{"compound": "Fe3O4", "space_group": "Cmcm", "method": "r2SCAN", "remark": "not the ground state", "longest center-to-vertex distance in the Fe coordination polyhedron [Å]": 2.151}
{"compound": "sodium iron trifluoride", "space_group": "Cmcm", "system": "-1% axial strain in the [010] direction", "method": "PBEsol", "longest center-to-vertex distance in the Fe coordination polyhedron [Å]": 2.087, "avg. transverse strain εT [%]": 0.385}